We ran r²SCAN on Al4Ti3Zn2 in #12 and found that its heat of formation is -0.37 eV per atom.
When AgCaSi in #187 is calculated with r²SCAN, the heat of formation is -0.42 eV per atom.
When Sr3Al2TaO9 in P-3m1 is calculated with r²SCAN, the heat of formation is -3.20 eV per atom.
We ran r2SCAN+rVV10 on Rb6AgI5 in C2/m and found that its heat of formation is -1.37 eV per atom.